Computed values

[rVV10] Ba2CN2Br2 (space group #12), bromine-site tellurium, 1 out of 8: net μ_spin per cell = 1 Bohr magnetons, largest atomic spin magnetic moment = 0.353 Bohr magnetons
[HSE06 hybrid DFT] nickel lead platinum oxide Ni2PbPtO6 (space group #146), lead-site niobium, 1 out of 4: net μ_spin per cell = 0.003 Bohr magnetons, largest atomic spin magnetic moment = 1.701 Bohr magnetons
[r2SCAN meta-GGA] Fe3Sn2Ge (space group P6/mmm), In substituting for Ge, 1 in 6 (remark: not the ground state; doubtful): net μ_spin per cell = 42.28 Bohr magnetons
[r2SCAN+rVV10] Co2Ge3O8 (space group C2/m), Al substituting for Ge (site 2 of 2), 1 in 6: net μ_spin per cell = 13 Bohr magnetons
[BEEF-vdW] Cu3V2O8 (space group P21/c), Ga substituting for Cu (site 1 of 2), 1 in 6 (remark: not the ground state): net μ_spin per cell = 3.999 Bohr magnetons, largest atomic spin magnetic moment = 0.537 Bohr magnetons
[DFT (PBEsol)] andalusite (Al2SiO5), silicon-site antimony, 1 out of 4: net μ_spin per cell = 1 Bohr magnetons
[optB88-vdW] bismuth iron aluminum oxide BiFeAl2O6 (space group #146), neutral aluminum vacancy (site 2 of 2), 40-atom simulation cell (remark: not the ground state): net μ_spin per cell = 17 Bohr magnetons, largest atomic spin magnetic moment = 3.981 Bohr magnetons
[TM] BaSrBiSbO6 (space group #146), bismuth-site lead, 1 out of 4 (remark: doubtful): net μ_spin per cell = 0.480 Bohr magnetons, largest atomic spin magnetic moment = 0.117 Bohr magnetons